Task: estimate the DFT (r2SCAN) result for Cu3TaTeSe2S (Cm).
Answer: density 6.18 g/cm³, energy above competing phases 0 meV/atom and cohesive energy 4.30 eV/atom

Q: What does RPBE give for a (011)-oriented surface of Ca$_3$Mg$_4$Au$_4$ (No. 71)?
A: The adsorption energy of H by RPBE is -0.032 eV, the adsorption energy of CO by RPBE is -0.41 eV and the adsorption energy of H less that of CO by RPBE is 0.37 eV.

Task: estimate the r2SCAN+rVV10 result for Ga$_2$SiTe (No. 164).
Answer: formation energy -0.07 eV/atom

Task: estimate the DFT (r2SCAN) result for Na$_2$Mg$_2$C$_{12}$O$_{12}$·2H$_2$O (No. 14).
Answer: net magnetic moment 0.00 μB/atom

Q: What does r2SCAN's bands and phonons, by Fröhlich's formula give for AgAl3As2Se2 (P-4m2)?
A: The Fröhlich coupling α of the more strongly coupled carrier, with r2SCAN's phonons is 0.6.

Task: estimate the DFT (r2SCAN) result for a (110)-oriented surface of NbW$_7$ (No. 229).
Answer: surface energy 3.40 J/m2

Task: estimate the r2SCANh result for Mg$_7$Hg$_8$Si$_{17}$As$_{32}$ (No. 82) (spin polarisation off).
Answer: volume 23.5 Å³/atom

Q: What does r2SCAN+rVV10 give for NaTi$_4$Te$_8$ (No. 166) (remark: the magnetic order is undecided)?
A: The largest atomic moment is 0.41 μB, the magnetisation is 0.04 T, the size of the spin polarisation at Fermi level is 54 % and the lead of parallel spins over the best other order is 0.0 meV per magnetic atom.

Task: estimate the DFT (r2SCAN) result for ScPd$_2$Zn (No. 139).
Answer: bulk modulus 140 GPa

Q: What does DFT (r2SCAN) give for LaNiSbO (P4/nmm)?
A: The density is 7.16 g/cm³, the energy above competing phases is 18 meV/atom, the cohesive energy is 5.39 eV/atom and the states at Fermi level is 0.44 per eV per atom.

Task: estimate the the study of doping limits (r2SCAN, against HSE06's band edges) result for AgCuI2 (I-42d).
Answer: n-type doping limit below the conduction-band bottom 1.71 eV, p-type doping limit above the valence-band top -0.10 eV and lower doping limit -0.10 eV

Task: estimate the DFT (r2SCAN) result for Ni3CdN (Pm-3m).
Answer: elongation of the equilibrium shape 1, flatness of the equilibrium shape 1, share of the equilibrium shape on its main form of face 40 %, mean surface energy of the equilibrium shape 1.588 J/m², formation energy of a 5 nm particle 0.040 eV per atom and sphericity of the equilibrium shape 0.94

Task: estimate the rev-vdW-DF2 result for AlAsSe$_3$ (No. 36).
Answer: calculated band gap 0.95 eV

Q: What does DFT (r2SCAN) give for Co$_{15}$B$_{16}$Sb (No. 8)?
A: The shear modulus is 124 GPa and the Young's modulus is 323 GPa.

Q: What does r2SCAN+rVV10 give for fluorite CdF$_2$?
A: The formation energy is -2.53 eV/atom.
Experimentally, it has a formation enthalpy of -164.9 kcal/mol (298 K).

Task: estimate the DFT (r2SCAN) result for a (101)-oriented surface of YCu$_9$Sn$_2$ (No. 127).
Answer: work function 4.24 eV